Calculated properties

Ni2CuAl (I4/mmm), Ga substituting for Al, 1 in 8 by PBEsol+DMFT → largest lasting moment of a d shell in the paramagnet 0.044 μB, largest instantaneous moment of a d shell 0.961 μB
AlGa₃Au₄Sr₂ (#21), Pd atom occupying an Au lattice site (PdAu) (site 3 of 3), 1-in-12 replacement by PBEsol → density of states within about 0.4 eV of the Fermi level 0.456 states/eV per atom
Ag₂BaO₂ (#141) by r2SCAN+rVV10 (remark: doubtful: it includes the strain energy of another functional's geometry) → energy of formation -1.34 eV per atom
InAu₂Sr (#166) by r2SCAN+SOC → density of states within about 0.4 eV of the Fermi level 0.439 states/eV per atom
Al₆Ga₃Ag₂ (#166) by PBEsol → density of states within about 0.4 eV of the Fermi level 0.350 states/eV per atom
Al4HfZr2C6 (R-3m) by PBEsol → elastic constant C33 390.5 GPa, elastic constant C44 133.0 GPa, Poisson's ratio (Hill average) 0.222, longitudinal speed of sound in a polycrystal 8.134 km/s, transverse speed of sound in a polycrystal 4.863 km/s, elastic Debye temperature 701.2 K
CdAg₂SiS₄ (#31), Sn atom occupying a Si lattice site (SnSi), 1-in-4 replacement by r2SCAN+D3(BJ)-ATM → substitution energy 1.07 eV
Al₅GaP₃As₃ (#6), neutral P self-interstitial (Pᵢ), supercell size: 24 atoms, reference: pure elements by TM (remark: doubtful: it includes the strain energy of another functional's geometry) → defect formation energy 3.13 eV
Os₂WMo₃Te₈ (#1) by r²SCAN → hole mass (harmonic mean over directions) 0.577 m_e, energy of mixing from Mo2OsTe4 and W2OsTe4 in the P-1 structure -1.343 meV/atom
PbAgNa₂Cl₆ (#146), F atom occupying a Cl lattice site (FCl) (site 2 of 2), 1-in-24 replacement by HSE06 (remark: doubtful: it includes the strain energy of another functional's geometry) → substitution energy -1.94 eV
Sn₂In₂Ag₅ (010) surface (#2), film 5.1 angstroms in thickness by r²SCAN → surface energy 0.55 J/m²
Zn₃Cd₂SSe₄ (100) surface (#5), film 18.2 angstroms in thickness by HISS → ionization potential 6.37 eV